## H interstitial near the amorphous HfO$_{2}$/monolayer WS$_{2}$ interface, 0.4 Å into monolayer WS$_{2}$ from interface 2, bonded to 1 O in charge state +1 and to 1 Hf in charge state -1
HSE06+D3(BJ) results
remark: one site in one model
shortest bond length of the H atom, to S, charge state 0: 1.399 Å
partial charge of the hydrogen atom from intrinsic atomic orbitals, charge state 0: 0.06 e
maximum on-site spin moment from Hirshfeld partitioning, on W, charge state 0: 0.51 μ_B